Computed values

According to HSE12s, a (010) slab of Pb$_{2}$CdSSe$_{2}$ in #44 (8.9 Å film) has a calculated smallest direct gap of 1.370 eV.